{"compound": "PrPt3B", "space_group": "P4mm", "method": "HSE06", "S_undoped(300 K) with DOS scattering [μV/K]": 2, "S_undoped(600 K) with DOS scattering [μV/K]": 4, "S_undoped(900 K) with DOS scattering [μV/K]": 7}
{"compound": "tetragonal Hg2GeSe4", "space_group": "I-4, #82", "system": "for T = 300 K", "method": "r2SCAN+rVV10", "phononic part of the thermal conductivity [W/m-K]": 1.1, "isotope-pure lattice thermal conductivity (LTC) [W/m-K]": 1.1, "lattice thermal conductivity at a grain size of 100 nm [W/m-K]": 0.66, "lattice thermal diffusivity αL [mm²/s]": 0.72, "isochoric volumetric heat capacity [MJ/(m³ K)]": 1.50, "anharmonic linewidth/frequency (heat-capacity-weighted, %)": 3.7}
{"compound": "monoclinic In2Ba3P4", "space_group": "C2/c, #15", "method": "r2SCAN and r2SCAN+rVV10", "maximum polar LO phonon wavenumber [1/cm]": 331}
{"compound": "orthorhombic HfInMnS3", "space_group": "Cmcm, #63", "system": "for T = 300 K", "method": "r2SCAN", "phonon frequency below which 50% of the heat is carried for a grain size of 100 nm [1/cm]": 79, "phonon frequency below which 90% of the heat is carried for a grain size of 100 nm [1/cm]": 273}
{"compound": "Ba3Si4P6", "space_group": "P21/m", "system": "electrons", "method": "HSE06+SOC", "Seebeck coefficient α for a doping density of 1e+18/cm³ at 900 K [μV/K]": -590, "Seebeck coefficient α for a doping density of 1e+19/cm³ at 900 K [μV/K]": -399, "Seebeck coefficient α for a doping density of 1e+20/cm³ at 900 K [μV/K]": -210, "Seebeck coefficient α for a doping density of 1e+21/cm³ at 900 K [μV/K]": -61}
{"compound": "tetragonal Al2SiSe", "space_group": "I-42d, #122", "method": "r2SCAN+SOC", "ratio of electrical conductivity to relaxation time at 900 K without doping [×10¹⁸ per Ω m s]": 0.0018}
{"compound": "orthorhombic Ba5P2OS", "space_group": "Cmc21, #36", "method": "r2SCAN and r2SCAN+rVV10", "maximum Pockels coefficient r_max [pm/V]": 6.09, "maximum electro-optic figure of merit n³r [pm/V]": 108, "maximum electro-optic figure of merit n³r/ε (ε along the field) [pm/V]": 5.10}
{"compound": "tetragonal In2CdGeAs4", "space_group": "I-42m, #121", "system": "n-type carriers", "method": "HSE06+SOC", "highest power factor normalised by the relaxation time at 300 K [×10¹⁰ W/(m K² s)]": 0.69, "highest power factor normalised by the relaxation time at 600 K [×10¹⁰ W/(m K² s)]": 1.9, "highest power factor normalised by the relaxation time at 900 K [×10¹⁰ W/(m K² s)]": 3.6}
{"compound": "monoclinic GeSb", "space_group": "C2/m, #12", "method": "r2SCAN+rVV10", "average second-order on-site IFC of Ge atoms [N/m]": 156, "average second-order on-site IFC of Sb atoms [N/m]": 120}
{"compound": "Th2Tl", "space_group": "I4/mcm", "method": "PBEsol+SOC", "temperature coefficient of resistivity at 300 K [% per K]": 0.34, "resistivity ρ at T = 77 K [μΩ-cm]": 12, "resistivity of a 8 nm nanowire along the most favorable of the three axes at 300 K [μΩ-cm]": 51, "current-weighted average electron MFP ⟨ℓ⟩ at 300 K [nm]": 4.4, "Drude lifetime τD at T = 300 K [fs]": 11, "Wiedemann–Franz electronic thermal conductivity at 300 K [W/m-K]": 14}
{"compound": "In2PaBr6", "space_group": "P21/c", "method": "r2SCAN+rVV10", "root-mean-square displacement of bromine atoms along a at 298 K [Å]": 0.211, "r.m.s. amplitude of vibration of bromine parallel to the b axis at 298 K [Å]": 0.214, "root-mean-square displacement of bromine along the c axis at 298 K [Å]": 0.199}
{"compound": "cubic Zn4B6O13", "space_group": "I-43m, #217", "method": "r2SCAN", "position of the strongest infrared absorption band [1/cm]": 906, "intensity of the strongest infrared line [km/mol]": 12356, "infrared intensity sum [km/mol]": 19635, "maximum polar LO phonon wavenumber [1/cm]": 1180}
{"compound": "monoclinic RhCaSr2O6", "space_group": "P21/c, #14", "method": "r2SCAN", "first moment of the normalized strontium partial phonon density of states [1/cm]": 122, "first moment of the normalized calcium partial phonon density of states [1/cm]": 257, "first moment of the normalized rhodium partial phonon density of states [1/cm]": 267, "first moment of the normalized oxygen partial phonon density of states [1/cm]": 382}
{"compound": "orthorhombic PbAg2GeS4", "space_group": "Ama2, #40", "method": "r2SCAN", "average second-order on-site IFC of Ag atoms [N/m]": 50, "average second-order on-site IFC of Pb atoms [N/m]": 43, "average second-order on-site IFC of Ge atoms [N/m]": 251, "average second-order on-site IFC of S atoms [N/m]": 120}
{"compound": "CsGeI3", "space_group": "R3m", "method": "r2SCAN+rVV10 and r2SCAN", "remark": "signs depend on the cell's orientation", "piezoelectric polarisation per unit strain, e15 [C/m²]": -0.50, "piezoelectric polarisation per unit strain, e22 [C/m²]": 0.15, "piezoelectric polarisation per unit strain, e31 [C/m²]": -0.29, "piezoelectric polarisation per unit strain, e33 [C/m²]": -0.64}
{"compound": "rhombohedral PbInRh3S2", "space_group": "R-3m, #166", "system": "n-type carriers", "method": "HSE06+SOC", "Seebeck coefficient α for a doping density of 1e+18/cm³ at 300 K [μV/K]": -18, "Seebeck coefficient α for a doping density of 1e+19/cm³ at 300 K [μV/K]": -18, "Seebeck coefficient α for a doping density of 1e+20/cm³ at 300 K [μV/K]": -18, "Seebeck coefficient α for a doping density of 1e+21/cm³ at 300 K [μV/K]": -17}